Task: estimate the r²SCAN result for NiMgLi₈(001) surface (P4mm).
Answer: surface energy per unit area 0.42 J/m2

Q: What does r²SCAN give for Au₆Cu₃₂La₁₈Ba₂Rb (R3̄m)?
A: The computed bandgap is 0.00 eV.

Q: What does r2SCAN+U give for VNiCuO₄ (P1̄)?
A: The cell volume per atom is 14.1 Å^3/atom.

Task: estimate the r²SCAN result for AlSc₃N₂(101̄1) surface (P6₃/mmc).
Answer: surface energy per unit area 1.55 J/m2

Task: estimate the G0W0 from r2SCAN result for strontium metaborate (Pbcn).
Answer: quasi-particle gap from single-shot GW 8.33 eV

Task: estimate the r2SCAN+rVV10 result for H₆O₁₂N₄ (P1̄).
Answer: formation energy per atom -0.59 eV atom⁻¹

Task: estimate the r²SCAN result for Rb₂Na₂Bi₂Ge₂O₁₃C₂ (C2).
Answer: theoretical density 4.95 g/cm3, formation energy with respect to competing phases 28 meV atom⁻¹ and energy of cohesion 4.67 eV atom⁻¹

Q: What does r²SCAN give for Fe₅Mn₇Ge₆(120) surface (Amm2)?
A: The surface energy per unit area is 1.46 J/m2.

Task: estimate the HSE result for Sn₄NiLi₄O₁₂ (C2/m).
Answer: computed direct band gap 3.07 eV

Task: estimate the r2SCAN+rVV10 result for Rh₂As(111) surface (Fm3̄m).
Answer: surface energy per unit area 1.87 J/m2

Q: What does r²SCAN give for Ti₂DyNaO₆(210) surface (Pmn2₁)?
A: The surface energy per unit area is 1.19 J/m2.

Q: What does r²SCAN give for Ag₂Sr₃As₃ (Cmcm)?
A: The bulk modulus is 48 GPa.